Formula & Symmetry & Functional & Shear modulus [GPa] & Young's modulus [GPa] \\
\hline
FePdTeO$_{6}$ & P312, #149 & r²SCAN+U & 63 & 164 \\
Co$_2$NaSe$_2$ & I4/mmm & PBEsol & 15 & 41 \\
Fe$_{2}$Pd$_{3}$CuAl$_{6}$ & P$\bar{3}$m1, #164 & r²SCAN & 66 & 173 \\
Dy$_{2}$MgS$_{4}$ & Cmc2$_{1}$, #36 & PBEsol & 37 & 96 \\
Ag$_{2}$BeSnSe$_{4}$ & I$\bar{4}$, #82 & r²SCAN+rVV10 & 16 & 43 \\
Co2N & Cmmm & PBEsol & 103 & 274 \\
SrTi$_{11}$O$_{20}$ & P$\bar{1}$, #2 & r²SCAN+U & 77 & 197 \\
FeMo$_{3}$S$_{8}$ & Pm, #6 & r²SCAN & 25 & 62 \\
phosphorus pentabromide (PBr$_{5}$) & F$\bar{4}$3m, #216 & r²SCAN & 1 & 2 \\
FeNiSi & F$\bar{4}$3m, #216 & r²SCAN & 68 & 178 \\
Cu$_{3}$FeSc$_{2}$Rh$_{2}$O$_{9}$ & P$\bar{6}$m2, #187 & r²SCAN+U & 50 & 136 \\
V$_{9}$InSn$_{2}$ & P4$_{2}$/mmc, #131 & r²SCAN & 68 & 171 \\